First-principles data

| formula | space group | system | functional | remark | result |
|---|---|---|---|---|---|
| bare Ru(0001) | - | HfI4 adsorbed on a full inhibitor layer of bis(dimethylamino)dimethylsilane (bound by SiMe2(NMe2)2 → SiC6H17N2* + ½ H2; 1.9 per nm²), 1.57 nm² cell | transition-state theory on optB88-vdW//r2SCAN+rVV10 | not checked against measurements; it binds more strongly between the inhibitors; with estimated vibrations | log10 of the rate constant of molecular desorption in s⁻¹ (150 °C) 11.7; log10 of the rate constant of molecular desorption in s⁻¹ (250 °C) 12.9 |
| SiO2 on Si0.75Ge0.25(001) biaxially strained to the Si lattice constant | - | Si atom (bonded to 1 O at 1.66 Å and 3 Si at 2.36 to 2.42 Å; 4.9 Å from the defect's centre; 0.7 Å into the Si0.75Ge0.25 from the interface) at interstitial H (charge +1; 1.0 Å into the amorphous SiO2 from the interface) in a stack | PBEsol ΔSCF on HSE06 geometries | atoms' shifts narrowly missed their lab check; one small model of the interface; the alloy is an ordered stand-in; the frozen core made Si's shifts 12% too large in test molecules | core-level Si 2p binding-energy shift (relative to the mean line inside the Si0.75Ge0.25 without the defect) 1.13 eV; initial-state part of the Si 2p shift (relative to the mean line inside the Si0.75Ge0.25 without the defect) 0.86 eV; final-state (screening) part of the Si 2p shift (relative to the mean line inside the Si0.75Ge0.25 without the defect) 0.27 eV |
| dissociation of adsorbed CHCHCH2O into adsorbed CCHCH2O and H on Co(0001) | - | - | harmonic transition-state theory on rev-vdW-DF2 | this method missed its lab check on barriers | log10 of the forward rate constant in s⁻¹ (200 °C) 11.4; log10 of the forward rate constant in s⁻¹ (300 °C) 11.7; log10 of the forward rate constant in s⁻¹ (400 °C) 12.0; log10 of the backward rate constant in s⁻¹ (300 °C, per site at unit coverages) 8.6 |
| lone tungsten adatom on suspended monolayer 1H-MoSe2 with one Mo and three of its coordinating Se atoms missing, cut from the upper surface | - | adsorption from the upper side, 77 sheet atoms per supercell | HSE06+rVV10 on r2SCAN+rVV10 geometries | - | highest filled level relative to the vacuum (on the atom's side) -5.70 eV; lowest empty level relative to the vacuum (on the atom's side) -4.62 eV |
| gas-phase oxidative addition CoCp(CO) + N2H4 → Co(NH2)2Cp(CO) | - | - | PBE0-D3(BJ) on a saddle from the learned potential OrbMol-v2 | not checked against measurements; DFT didn't confirm this saddle | transition-state electronic energy relative to the separated reactants (singlet path) 132.9 kJ/mol |
| the reaction SiBr2I* → SiBrI* + Br* on Si-terminated NbSi2(10-12) | - | - | RPBE//rev-vdW-DF2 | not checked against measurements | reaction energy (each species adsorbed separately) -0.35 eV |
| gas-phase dissociative electron attachment e⁻ + SiH2(OMe) → SiH(OMe)⁻ + H | - | - | B2GP-PLYP-D3(BJ)//ωB97X-D3(BJ) | not checked against measurements | thermochemical threshold energy at 0 K 2.00 eV |
| model native oxide of Cu: Cu2O(100), bridging OH coverage 5.6 per nm² | - | bis(ethylcyclopentadienyl)ruthenium adsorbed on a full inhibitor layer of butanethiol (bound by BuSH + OH* → C4H9S* + H2O; 5.6 per nm²), less one molecule per cell,, in-plane cell area 1.43 nm² | optB88-vdW//r2SCAN+rVV10 | not checked against measurements | molecular adsorption energy (negative if bound) -0.95 eV |
| pair of neutral Na and Lu atoms in vacuum | - | lowest-lying state found, measured from the free-atom dissociation limit | scalar-relativistic ωB97M-V | not checked against measurements | interaction energy (1.2 Å apart) 42.06 eV; interaction energy (1.3 Å apart) 29.07 eV; interaction energy (1.4 Å apart) 20.30 eV; interaction energy (1.5 Å apart) 14.28 eV; interaction energy (1.6 Å apart) 10.11 eV; interaction energy (1.8 Å apart) 5.392 eV |
| WFCl2 + F channel of gas-phase WF2Cl2 dissociation | - | - | r2SCAN-D4//ωB97X-D3(BJ) | not checked against measurements | bond dissociation energy at 0 K 5.16 eV |
| InGaZnO4 (amorphous, quench rate = 3 K/ps) | - | H atom (neighbours Ga at 1.61 Å (which has 4 O), In at 2.03 Å (5 O); nearest O at 2.48 and 2.65 Å) at an O vacancy holding one H (charge +1; as H on metal; the missing O was bonded to 1 In and 2 Ga; nearest metals Ga at 1.5 Å, Ga at 2.0 Å, In at 2.5 Å, In at 3.2 Å and Ga at 3.6 Å) | LAK on r2SCAN geometries | such values missed their lab check, which had only other elements; a learned potential made the glass; includes a lasting rearrangement of the glass | quadrupole coupling C_Q of ²H 0.095 MHz; field-gradient asymmetry η 0.09 |
| a-SiOC (9 at.% C, H-free, Si42C10O64 supercell) | - | reaction Si-C + HF → Si-F + H-C of one molecule with one Si-C bond, at one 1.89 Å bond picked as typical, with the attacked Si bonded to 2 O and 2 C, and the leaving C to 4 Si at angles of 84°, 103° and 112° to the bond, at the transition state | r2SCAN+rVV10 | the glass is a bond-switching model | imaginary wavenumber with the rest of the glass held still 343 cm-1; distance from the attacked Si to the leaving C 2.09 Å; distance from the attacked Si to the molecule's F 1.88 Å; distance from the molecule's F to the transferred H 1.22 Å; distance from the leaving C to the transferred H 1.25 Å |
| the reaction Al(CH3)3* → Al(CH3)2* + CH3* on Al-terminated θ-CuAl2(001) precovered with 2.2 hfac per nm² | - | 1.83 nm² cell, hfac: hexafluoroacetylacetonate | harmonic transition-state theory on RPBE//rev-vdW-DF2 | the layer rearranges into a lower form than its reference; the surface itself rearranges; counts from the reactant's rearranged layer; the search may have missed a lower arrangement of the layer; may be too fast, as any rise to the separated fragments isn't counted; the reactant is unbound in this method, so this means little | log10 of the forward rate constant in s⁻¹ (200 °C) -3.7; log10 of the forward rate constant in s⁻¹ (300 °C) -1.2; log10 of the forward rate constant in s⁻¹ (400 °C) 0.5 |
| Mo(110) with adsorbed SiCl4 | - | - | rev-vdW-DF2 | - | shortest bond from adsorbate Cl to surface Mo 2.71 Å; longest Cl-Si bond length within the adsorbate 2.07 Å |
| monoclinic P21/c ZrO2 co-doped with Gd (6.25%) and Nb (6.25%) on the cation sublattice | - | 0 GPa, Zr28Gd2Nb2O64 quasirandom supercell, single configuration | DFT-LDA | not checked against measurements | mean optical permittivity 5.37 |
| Ta2N | P-31m | Au migration by the vacancy mechanism, on Ta's site, paired with a vacancy of Ta | r2SCAN meta-GGA | not checked against measurements; activation energies built on it missed their lab check | migration barrier (within the (001) plane) 4.19 eV; upper bound on the migration barrier (in all three dimensions) 4.27 eV; top of the highest hop in which the guest moves (above the lowest guest-vacancy pair) 2.10 eV |
| CsCl-type ReTi | - | - | r2SCAN + SOC | not checked against measurements | ballistic conductance per area (across the (001) plane) 1.17 ×10¹⁵ S/m²; ballistic conductance per area (across the (110) plane) 1.10 ×10¹⁵ S/m²; ballistic conductance per area (across the (111) plane) 1.11 ×10¹⁵ S/m²; ballistic conductance per area (mean over all planes) 1.13 ×10¹⁵ S/m² |
| α-quartz SiO2(0001) with a geminal silanol density of 9.7 nm⁻² | - | etch step (*O)2SiF2 + H2(g) → (*O)SiHF2 + *OH (H2 breaking the Si-O back bond), A_cell = 1.44 nm² | transition-state theory on HSE06-D3(BJ)//r2SCAN+rVV10 | r2SCAN+rVV10 missed its lab check on barriers; a higher saddle may lie on the way; a lower path may exist | log10 of the rate of crossing the barrier in s⁻¹ (from the gas at 1 Torr, per free site, 25 °C) -37.8; log10 of the rate of crossing the barrier in s⁻¹ (from the gas at 1 Torr, per free site, 250 °C) -19.9; log10 of the rate of crossing the barrier in s⁻¹ (from the gas at 1 Torr, per free site, 600 °C) -10.4 |
| initially bare InP(110), after adsorbing 4.1 HCl per nm² | - | 1.47 nm² cell | r2SCAN+rVV10 | from a provisional projection | mean ICOHP of the intact back bonds to In before the modification (surface P bonded to 1 H of the added atoms) -4.80 eV; mean ICOHP of the intact back bonds to In after the modification (surface P bonded to 1 H of the added atoms) -4.46 eV |
| NO on the bare p(2×2)-reconstructed Si(100) surface with buckled dimers | - | adsorbed as the whole molecule, 0.85 per square nanometre | RPBE-D3//r2SCAN+rVV10 | the same calculation in r2SCAN+rVV10 missed its lab check | adsorption energy (negative if bound) -1.55 eV |
| the asymmetric 26.5° grain boundary (7 -12 4)/(-13 -6 2) (Σ19) in fluorite CoSi2 | - | - | LAK + Landauer transport | the same calculation in r2SCAN missed its lab check on pure metals' clean boundaries; a form of nearly equal energy has another resistance | specific resistance 1.94 fΩ m²; mean electron reflection probability (incident from the (7 -12 4) grain) 61.1 %; mean electron reflection probability (incident from the (-13 -6 2) grain) 60.7 %; Landauer conductance per area 0.3140 ×10¹⁵ S/m² |
| a-HfO2 (6.7 OH/nm²) | - | dichlorobis(cyclopentadienyl)hafnium adsorbed on a full inhibitor layer of acetic acid (bound by AcOH + OH* → C2H3O2* + H2O; 6.7 per nm²), less one molecule per cell,, in-plane cell area 1.19 nm² | rev-vdW-DF2//r2SCAN+rVV10 | not checked against measurements; a better pose may have been missed; one patch of a glass that a learned potential made | molecular adsorption energy (negative if bound) -0.68 eV |
| defect complex of an oxygen vacancy and an added fluorine atom near the a-Al2O3/a-InGaZn4O7 heterointerface | - | 0.1 Å from interface 1 on the amorphous Al2O3 side | r2SCAN meta-GGA | one site in one model; a nearby site is lower; a lower state of another sort isn't counted; a lower structure may be missing; not checked against measurements | passivation reaction energy (negative if exothermic) exchanging atoms with F2 molecules (Fermi level at mid-gap of amorphous InGaZn4O7) -4.29 eV; passivation reaction energy (negative if exothermic) from HF, releasing 1/2 H2 (Fermi level at mid-gap of amorphous InGaZn4O7) -1.47 eV |
| gaseous Hf(tBu)Cl3⁻ | - | doublet, anion of: (tert-butyl)trichlorohafnium | ωB97X-D3(BJ) | - | Hirshfeld charge on the Hf atom 0.39 e; Hirshfeld charge on the tert-butyl ligand -0.41 e; least positive Hirshfeld charge on one Cl atom -0.35 e; most positive Hirshfeld charge on one Cl atom -0.32 e; Hirshfeld spin population on the Hf atom 0.82; Hirshfeld spin population on the tert-butyl ligand 0.06 |